Computed values

rev-vdW-DF2//r2SCAN+rVV10 gives the reaction OH(surface) + 1/2 Cl2(g) → Cl(surface) + 1/2 O2(g) + 1/2 H2(g) on Si(100)-(2×1) with mixed OH/H termination (one OH and one H on every dimer, all OH on a common side of the row) in which 1.7 OH/nm² have been swapped for Cl (lateral cell area of 1.18 nm²) (remark: r2SCAN+rVV10 missed its lab check on metals) an integral reaction energy at this coverage, averaged from zero coverage of 1.34 eV.